Calculated properties

compound, space group, case, functional, remark, work function [eV], experimental value
V2RuFe, "P4/mmm, No. 123", "(110) surface plane, slab thickness = 6.2 Å", PBE, doubtful, 4.34, -
triclinic CuV2O6, -, "(100) surface plane, slab thickness = 6.7 Å", vdW-DF-C09, -, 6.20, -
VPtNi, "Imm2, No. 44", "(100) surface plane, slab thickness = 4.0 Å", PBEsol, -, 4.88, -
IrRhPd2, C2/m, "(010) surface, 8.1 Å film", PBEsol, -, 4.91, -
HfTiCSi, "Pmc2_1, No. 26", "(010) surface plane, slab thickness = 9.6 Å", LDA, -, 4.19, -
TaGeSi, "P3_212, No. 153", "(0001) surface plane, slab thickness = 4.4 Å", PBE, -, 4.43, -
PtPdGeSi, "Pmn2_1, No. 31", "(100) surface plane, slab thickness = 3.6 Å", PBE+SOC, -, 4.76, -
CoAl6, "C2/m, No. 12", "(001) surface plane, slab thickness = 19.0 Å", r2SCAN, -, 4.05, -
ZrSe3, "P2_1/m, No. 11", "atomically thin sheet, 2L", PBE, -, 5.16, -
WC-type WN, -, "(11-20) surface plane, slab thickness = 8.5 Å", LDA, -, 4.57, WN (phase not stated): work function 5 eV (capacitor top electrode material)
B4N2PAs, "P3m1, No. 156", "(11-20) surface plane, slab thickness = 4.4 Å", r2SCAN, -, 5.24, -
Pd, -, "slab model of the (001) surface, ~10 Å thick", PBE+SOC, -, 5.06, -
HfZr, P-6m2, "(11-20) surface, 9.5 Å film", AM05, -, 2.55, -
Re3Ni, -, "slab model of the (0001) surface, t ≈ 9 Å, outermost Ni atoms replaced with Co", PBE, -, 5.29, -
CuGaO2, "R3m, No. 160", "atomically thin sheet, 1-layer", rev-vdW-DF2, doubtful, 4.89, -
CoPt, "R-3m, No. 166", "(11-20) surface plane, slab thickness = 6.6 Å", PBEsol, -, 4.69, -
Ti3CN2, "Immm, No. 71", "(001) surface plane, slab thickness = 18.2 Å", WC, -, 2.70, -
rhombohedral Bi, "R-3m, No. 166", "(0001) surface plane, slab thickness = 11.5 Å", PBEsol, -, 4.28, "Bi (R-3m): work function 4.22 eV (relatively uncertain, photoemission)"
TaSnSe4, "C2/m, No. 12", "atomically thin sheet, 2L", PBE, -, 5.40, -
Ni2Al5, "R-3m, No. 166", "(11-20) surface plane, slab thickness = 5.7 Å", r2SCAN, -, 4.34, -
Pb3SeTe2, "P-3m1, No. 164", "(10-10) surface plane, slab thickness = 3.9 Å", LDA, -, 4.41, -
CoNiCdGe, P4mm, "(110) surface, 6.0 Å film", PBEsol, -, 4.59, -
Mg2Cu, "Fddd, No. 70", "(010) surface plane, slab thickness = 4.5 Å", LDA, -, 3.79, -
RuIrO4, "Cmmm, No. 65", "(010) surface plane, slab thickness = 12.6 Å", r2SCAN, -, 6.09, -
ZrVP, Pnma, "(001) surface, 15.6 Å film", PBEsol, -, 3.88, -
ZrMoN2, "P-6m2, No. 187", "(11-20) surface plane, slab thickness = 8.8 Å", LDA, -, 3.60, -
B2 CoFe, Pm-3m, "(110) surface, 7.9 Å film", PBEsol, -, 5.01, -
RuCoAl2, P4/mmm, "(110) surface, 10.3 Å film", PBEsol, -, 4.89, -
TiGe2, "Immm, No. 71", "(010) surface plane, slab thickness = 8.8 Å", optB86b-vdW, -, 4.35, -
Hf4SeS3Te4, -, sheet, AM05, -, 4.68, -
RuIr, "P4/mmm, No. 123", "(110) surface plane, slab thickness = 7.6 Å", PBEsol, -, 5.35, -
TiGeSi, "C2/c, No. 15", "(001) surface plane, slab thickness = 6.5 Å", PBE, -, 3.95, -